Simulation summary

| Compound | Space group | Case | Theory | Result |
|---|---|---|---|---|
| SrCaB₁₂ | Fm-3m | - | DFT-r2SCAN | imaginary part of the interband dielectric function at 0.5 eV 0.00; imaginary part of the interband dielectric function at 0.75 eV 0.00; imaginary part of the interband dielectric function at 1 eV 0.01; imaginary part of the interband dielectric function at 1.25 eV 0.02; imaginary part of the interband dielectric function at 1.5 eV 0.03; imaginary part of the interband dielectric function at 2 eV 0.16 |
| ZrPd₈In₂ | C2/m | - | DFT-r2SCAN | mean interband ε″ (800–2500 nm) 43 |
| GdFe₄P₁₂ | Im-3 | - | DFT-r2SCAN | phosphorus 3p occupation number per atom 3.4; P 3p-band center vs. EF (occupied states) -3.96 eV |
| La₃YAl₈ | P3m1 | - | DFT-r2SCAN | unscreened intraband plasma energy 3.34 eV; minimum Drude plasma frequency over polarization directions 3.23 eV; energy of the lowest plasmon mode 13.34 eV; plasmonic quality factor −ε1/ε2 at 633 nm 0.07; total solar absorptance of an opaque surface 37 %; visible light transmittance of a 10 nm film 15 % |
| Hf2Ti3In3 | Immm | - | DFT-r2SCAN | elastic modulus c44 75.2 GPa; elastic modulus c55 74.9 GPa; elastic modulus c66 79.4 GPa |
| Rb₃Mg₂H₇ | I4/mmm | - | r²SCAN shifted to the HSE06 gap | long-wavelength index of refraction 1.76; ion-clamped dielectric constant 3.10; refractive index at a wavelength of 589 nm 1.81; birefringence Δn at long wavelengths 0.004; Δn at 589 nm 0.004; Abbe number (νd) 23 |
| ScRuPtAl | F-43m | 99Ru Mössbauer spectrum | DFT-r2SCAN | isomer shift at Ru nuclei with respect to a metallic Ru absorber -0.51 mm/s; signed quadrupole coupling constant (QCC) of Ru 0.00 mm/s |
| BiPtF₇ | P2₁/c | - | r²SCAN shifted to the HSE06 gap + SOC | direct-transition absorption onset at α = 1 × 10⁴ cm⁻¹ 3.90 eV; calculated absorption threshold measured from the band-gap energy 0.15 eV; direct-transition absorption onset at α = 10 × 10⁴ cm⁻¹ 4.58 eV; direct contribution to the absorption coefficient at 589 nm 0.00 per μm; ideal solar conversion efficiency of a 0.5 micron thick PV cell without phonon-assisted absorption 0.1 % |
| BaZnS₂ | Pnma | - | r²SCAN+rVV10 | abs(CQ) for Zn 6.10 MHz; position of the highest-frequency peak in the zinc NQR spectrum 1.61 MHz |
| Ti₄CrTc₅ | P4/mmm | - | DFT-r2SCAN | absorption cross section per unit volume of a small sphere in water from 400 to 700 nm 9.2 μm²/μm³; absorption cross section per unit volume of a small sphere in water from 700 to 1350 nm 4.0 μm²/μm³ |
| CaLaON | Pbcm | - | DFT-r2SCAN | effective mass of electrons 0.66 m₀ |
| IrBr₃Cl | Cc | - | r²SCAN+rVV10 | first-neighbor distance r(Ir–Cl) 2.28 angstrom; first-neighbor distance r(Ir–Br) 2.41 angstrom |